First-principles data

compound, system, method, remark, intrinsic E_c from the steepest slope of the path (forward) [MV/cm], "homogeneous-switching coercive field from the path's steepest slope, backward [MV/cm]"
"lanthanum-doped Hf₀.₅Zr₀.₅O₂ in the polar Pca2_1 phase, La on 6.25% of cation sites with compensating V_O on 1.56% of O sites", "Hf₁₅Zr₁₅La₂O₆₃ SQS (one configuration), (001) film strained biaxially by -1%, collective polarization reversal with role reversal of polar and spacer layers", DFT-PBEsol, the same calculation in r2SCAN+rVV10 missed its lab check; real films switch at far lower fields, 11.1, 4.6
polar orthorhombic (Pca21) HfO₂ with Y on 12.5% of the cation sites and Nb on 12.5% of the cation sites, "zero stress, single Hf₂₄Y₄Nb₄O₆₄ SQS, homogeneous polarization switching via Pbcm, O ions crossing the cation planes", DFT-PBEsol, the same calculation in r2SCAN+rVV10 missed its lab check; real films switch at far lower fields, 16.9, 17.5
w-Al₀.₆₇Sc₀.₃₃N:La with La at 8.33% of cation sites, "film orientation (0001), biaxial strain +2%, one Al₂₈Sc₁₆La₄N₄₈ SQS, switching path: uniform, via layered hexagonal", DFT-r2SCAN, the same calculation in r2SCAN+rVV10 missed its lab check; real films switch at far lower fields, 19.8, 20.9
"scandium-doped ZrO₂ in the polar Pca2_1 phase, Sc on 6.25% of cation sites with compensating V_O on 1.56% of O sites", "(111) epitaxial film, biaxial strain of +1%, alloy modelled by one Zr₃₀Sc₂O₆₃ SQS, spatially uniform switching via a tetragonal structure", r2SCAN+rVV10, this method missed its lab check; real films switch at far lower fields, 7.6, 7.3
w-ZnO:Cd with Cd at 16.7% of cation sites, "unstressed, one Zn₄₀Cd₈O₄₈ SQS, uniform polarity inversion across the flat-layer hexagonal state", r2SCAN+rVV10, this method missed its lab check; real films switch at far lower fields, 16.4, 16.3
"polar o-phase ZrO₂ with Ce replacing 6.25% of the cations plane by plane, in adjacent cation planes normal to its b axis", "unclamped Zr₃₀Ce₂O₆₄ supercell, homogeneous polarization inversion via centrosymmetric Pbcm, O shifting across the cation planes", r2SCAN+rVV10, this method missed its lab check; real films switch at far lower fields, 13.4, 13.4
w-AlN:B with B at 16.7% of cation sites, "film orientation (0001), biaxial strain 0%, one Al₄₀B₈N₄₈ SQS, switching path: uniform, via layered hexagonal", DFT (LDA), the same calculation in r2SCAN+rVV10 missed its lab check; real films switch at far lower fields, 38.0, 38.0
wurtzite GaN with In on 33.3% of the cation sites, "(0001) film at -2% biaxial strain, one quasi-random Ga32In16N48 cell, uniform polarization reversal through the layered hexagonal structure", DFT (LDA), the same calculation in r2SCAN+rVV10 missed its lab check; real films switch at far lower fields, 51.9, 52.5
polar orthorhombic (Pca21) HfO₂ with Gd on 6.25% of the cation sites and Ta on 6.25% of the cation sites, "stress-free, one Hf₂₈Gd₂Ta₂O₆₄ SQS, homogeneous ferroelectric reversal along the tetragonal-mediated path", DFT-r2SCAN, the same calculation in r2SCAN+rVV10 missed its lab check; real films switch at far lower fields, 14.7, 15.9
"polar o-ZrO₂ with 6.25% of the cations replaced by Y, placed by filling adjacent cation planes normal to its b axis in turn, and 1.56% of the O sites vacant for compensation", "Zr₃₀Y₂O₆₃ cell at zero stress, coherent polarization reversal in which polar layers become spacers and vice versa", DFT-PBEsol, the same calculation in r2SCAN+rVV10 missed its lab check; real films switch at far lower fields, 7.4, 6.3
polar orthorhombic (Pca21) Hf0.5Zr0.5O2 with Y on 6.25% of the cation sites and compensating vacancies on 1.56% of the O sites, "(111) film at -1% biaxial strain, one quasi-random Hf15Zr15Y2O63 cell, uniform polarization reversal with oxygen crossing the cation planes, through Pbcm", DFT-PBEsol, the same calculation in r2SCAN+rVV10 missed its lab check; real films switch at far lower fields, 17.0, 16.1
polar orthorhombic (Pca21) Hf0.5Zr0.5O2 with Ca on 3.12% of the cation sites and compensating vacancies on 1.56% of the O sites, "(111) film at 0% biaxial strain, one quasi-random Zr16Hf15CaO63 cell, uniform polarization reversal through the tetragonal structure", r2SCAN+rVV10, this method missed its lab check; real films switch at far lower fields, 10.3, 9.2
w-Al₀.₇₅Sc₀.₂₅N:Ga with Ga at 25% of cation sites, "unstressed, one Al₂₄Sc₁₂Ga₁₂N₄₈ SQS, uniform polarity inversion across the flat-layer hexagonal state", r2SCAN+rVV10, this method missed its lab check; real films switch at far lower fields, 22.2, 22.0
polar orthorhombic (Pca21) HfO2 with Ta on 12.5% of the cation sites and compensating vacancies on 3.12% of the cation sites, "stress-free, one quasi-random Hf27Ta4O64 cell, uniform polarization reversal through the tetragonal structure", r2SCAN+rVV10, this method missed its lab check; the tetragonal structure is distorted; real films switch at far lower fields, 14.9, 12.6
"polar orthorhombic (Pca21) Hf0.5Zr0.5O2 with Al on 12.5% of the cation sites, Ge on 6.25% of the cation sites and compensating vacancies on 3.12% of the O sites", "stress-free, one quasi-random Hf13Zr13Al4Ge2O62 cell, uniform polarization reversal with the polar and spacer layers swapping roles", DFT-PBEsol, the same calculation in r2SCAN+rVV10 missed its lab check; the polar phase is strongly distorted; another path to the same state is lower; real films switch at far lower fields, 9.1, 11.3
ferroelectric orthorhombic (Pca2_1) HfO₂ with 3.12% uncompensated oxygen vacancies (per O site), "(111) film at -2% biaxial strain, Hf32O62 cell, uniform polarization reversal through the tetragonal structure", DFT-PBEsol, the same calculation in r2SCAN+rVV10 missed its lab check; real films switch at far lower fields, 15.3, 15.1
"cation–anion codoped Pca2₁ ZrO₂ (La on 3.12% of cation sites, F on 1.56% of anion sites)", "zero stress, single Zr₃₁LaO₆₃F SQS, homogeneous polarization switching via Pbcm, O ions crossing the cation planes", DFT (LDA), the same calculation in r2SCAN+rVV10 missed its lab check; real films switch at far lower fields, 14.1, 14.1
"calcium-doped ZrO₂ in the polar Pca2_1 phase, Ca on 3.12% of cation sites with compensating V_O on 1.56% of O sites", "(001) epitaxial film, biaxial strain of 0%, alloy modelled by one Zr₃₁CaO₆₃ SQS, spatially uniform switching via a tetragonal structure", DFT-PBEsol, the same calculation in r2SCAN+rVV10 missed its lab check; real films switch at far lower fields, 7.9, 5.9
polar orthorhombic (Pca21) Hf0.5Zr0.5O2 with Gd on 6.25% of the cation sites and compensating vacancies on 1.56% of the O sites, "(001) film at +1% biaxial strain, one quasi-random Hf15Zr15Gd2O63 cell, uniform polarization reversal with the polar and spacer layers swapping roles", r2SCAN+rVV10, this method missed its lab check; real films switch at far lower fields, 14.5, 18.9
w-AlN:In with In at 8.33% of cation sites, "film orientation (0001), biaxial strain -1%, one Al₄₄In₄N₄₈ SQS, switching path: uniform, via layered hexagonal", DFT (LDA), the same calculation in r2SCAN+rVV10 missed its lab check; real films switch at far lower fields, 42.3, 42.4
"lead-doped ZrO₂ in the polar Pca2_1 phase, Pb on 6.25% of cation sites with compensating V_O on 3.12% of O sites", "zero stress, single Zr₃₀Pb₂O₆₂ SQS, homogeneous polarization switching via Pbcm, O ions crossing the cation planes", DFT (LDA), the same calculation in r2SCAN+rVV10 missed its lab check; real films switch at far lower fields, 13.5, 13.6
polar orthorhombic (Pca21) Hf0.5Zr0.5O2 with La on 12.5% of the cation sites and compensating vacancies on 3.12% of the O sites, "stress-free, one quasi-random Hf14Zr14La4O62 cell, uniform polarization reversal with oxygen crossing the cation planes, through Pbcm", DFT-PBEsol, the same calculation in r2SCAN+rVV10 missed its lab check; includes an atom's hop to another site; real films switch at far lower fields, 16.0, 32.0
"Sc-doped, O-deficient Pca2_1 HfO₂ with Sc on 6.25% of cation sites and O vacancies on 1.56% (charge-compensating) plus 3.12% (uncompensated) of the O sites", "mechanically free, single SQS configuration Hf₃₀Sc₂O₆₁, uniform polarization flip, spacer layers turn polar and polar layers turn into spacers", DFT (LDA), the same calculation in r2SCAN+rVV10 missed its lab check; real films switch at far lower fields, 14.8, 9.2
ferroelectric orthorhombic (Pca2_1) Hf₀.₅Zr₀.₅O₂ with 3.12% uncompensated oxygen vacancies (per O site), "zero stress, single Hf₁₆Zr₁₆O₆₂ SQS, homogeneous polarization switching via Pbcm, O ions crossing the cation planes", r2SCAN+rVV10, this method missed its lab check; real films switch at far lower fields, 14.2, 14.0
"Pca2_1 Hf₀.₅Zr₀.₅O₂:(Y,Ti) with 6.25% Y and 3.12% Ti on the cation sublattice and 1.56% charge-compensating V_O on the O sublattice", "mechanically free, single SQS configuration Zr₁₅Hf₁₄Y₂TiO₆₃, uniform polarization flip, spacer layers turn polar and polar layers turn into spacers", DFT-PBEsol, the same calculation in r2SCAN+rVV10 missed its lab check; real films switch at far lower fields, 9.2, 7.9
polar orthorhombic (Pca21) ZrO2 with Pb on 3.12% of the cation sites and compensating vacancies on 1.56% of the O sites, "stress-free, one quasi-random Zr31PbO63 cell, uniform polarization reversal with oxygen crossing the cation planes, through Pbcm", DFT-r2SCAN, the same calculation in r2SCAN+rVV10 missed its lab check; real films switch at far lower fields, 14.1, 14.1
"Pca2_1 Hf₀.₅Zr₀.₅O₂:(Al,Ce) with 6.25% Al and 3.12% Ce on the cation sublattice and 1.56% charge-compensating V_O on the O sublattice", "zero stress, single Zr₁₅Hf₁₄Al₂CeO₆₃ SQS, homogeneous polarization switching via Pbcm, O ions crossing the cation planes", DFT-r2SCAN, the same calculation in r2SCAN+rVV10 missed its lab check; real films switch at far lower fields, 15.7, 16.4
"gallium-doped Hf₀.₅Zr₀.₅O₂ in the polar Pca2_1 phase, Ga on 6.25% of cation sites with compensating V_O on 1.56% of O sites", "Hf₁₅Zr₁₅Ga₂O₆₃ SQS (one configuration), (111) film strained biaxially by -1%, collective polarization reversal with role reversal of polar and spacer layers", r2SCAN+rVV10, this method missed its lab check; real films switch at far lower fields, 6.5, 5.9
polar orthorhombic (Pca21) Hf0.5Zr0.5O2 with V on 6.25% of the cation sites and N on 3.12% of the anion sites, "stress-free, one quasi-random Hf15Zr15V2O62N2 cell, uniform polarization reversal with the polar and spacer layers swapping roles", DFT-r2SCAN, the same calculation in r2SCAN+rVV10 missed its lab check; another path to the same state is lower; real films switch at far lower fields, 9.8, 7.5
Ce-substituted polar orthorhombic HfO₂ (6.25% of cation sites) with plane-by-plane dopant filling of adjacent cation planes normal to the Pca2_1 c axis, "Hf₃₀Ce₂O₆₄ cell at zero stress, coherent polarization reversal in which polar layers become spacers and vice versa", r2SCAN+rVV10, this method missed its lab check; another path to the same state is lower; real films switch at far lower fields, 15.8, 15.9
w-AlN:B with B at 8.33% of cation sites, "film orientation (0001), biaxial strain +3%, one Al₄₄B₄N₄₈ SQS, switching path: uniform, via layered hexagonal", r2SCAN+rVV10, this method missed its lab check; real films switch at far lower fields, 25.2, 25.2
w-AlN:Sc with Sc at 25% of cation sites, "film orientation (0001), biaxial strain 0%, one Al₃₆Sc₁₂N₄₈ SQS, switching path: uniform, via layered hexagonal", DFT (LDA), the same calculation in r2SCAN+rVV10 missed its lab check; real films switch at far lower fields, 24.0, 23.5